First-principles data

When SnGeSi4N8 [Pm] is calculated with r2SCAN, the computed smallest direct gap is 3.405 eV.
When ordered Hg$_{0.75}$Mg$_{0.25}$S [No. 38] is calculated with HSE06, the volume is 25.2 Å³ per atom.
We ran MACE-MPA-0 (machine-learned potential) on CeNiCd [No. 189] and found that its formation energy is -0.28 eV per atom.
We ran PBEsol on LuF3 [P63/m] (on the lattice of NpF3) and found that its bulk modulus is 32 GPa.
When ZnGa$_5$ [No. 65] is calculated with r2SCAN+SOC (remark: doubtful: it includes the strain energy of another functional's geometry), the formation energy is 0.13 eV per atom.
When MgCd$_3$S$_2$TeSe [No. 6] is calculated with r2SCAN, the hole mass (harmonic mean over directions) is 0.369 m_e.
When Ca3ZnO [Pm-3m] is calculated with PET-OMat-S (machine-learned potential), the longitudinal speed of sound in a polycrystal is 5.075 km/s, the transverse speed of sound in a polycrystal is 2.782 km/s and the elastic Debye temperature is 325.9 K.
We ran r2SCAN on LiBaSbICl5 [P1] and found that its computed smallest direct gap is 3.311 eV.
When TaNb$_2$Mo$_2$W$_6$ [No. 8] ((100) plane strained biaxially by -1%) is calculated with r2SCAN, the volume is 16.1 Å³ per atom.
We ran HSE06 on TaNb$_3$O$_8$F$_4$ [No. 25] and found that its formation energy is -3.04 eV per atom.
We ran PBEsol+SOC on Co$_3$Ge [No. 194] and found that its magnetic moment is 0.81 μB per atom.
We ran PBEsol on Nb$_6$FePd [No. 200] and found that its bulk modulus is 209 GPa.